Calculated properties

Q: What does HSE give for a magnesium-for-zinc substitution neighboring a tungsten-for-indium substitution in InGaZnO4 (space group P2/m) (Ga and Zn ordered in rows, charge +1, spin 1, on the In site with 6 O at a mean 2.19 Å, about C1 symmetry, nucleus: In with 6 O at 2.14 to 2.23 Å, 3.34 Å from the atom with the most spin) (remark: sensitive to the k-mesh; the isotropic part lacks core polarization)?
A: The smallest-magnitude principal value of the ¹¹⁵In hyperfine tensor is 229 MHz, the principal ¹¹⁵In hyperfine coupling constant of intermediate magnitude is 230 MHz and the principal ¹¹⁵In hyperfine coupling constant of largest magnitude is 238 MHz.

Task: estimate the HSE result for a magnesium-for-indium substitution neighboring a tin-for-indium substitution in bixbyite In2O3 (charge +1, spin 1/2, on the In site with 6 O at a mean 2.18 Å and the In site with 6 O at a mean 2.19 Å, about C1 symmetry, nucleus: In with 6 O at 2.16 to 2.29 Å, 2.29 Å from the atom with the most spin) (remark: the isotropic part lacks core polarization).
Answer: smallest-magnitude principal value of the ¹¹⁵In hyperfine tensor -55.3 MHz, principal ¹¹⁵In hyperfine coupling constant of intermediate magnitude -56.7 MHz and principal ¹¹⁵In hyperfine coupling constant of largest magnitude -62.4 MHz